Task: estimate the PBEsol result for monoclinic Ti₂Zr₃O₅ (#12).
Answer: energy relative to the composition-weighted average of TiO and ZrO in their C2/m forms 30.62 meV per atom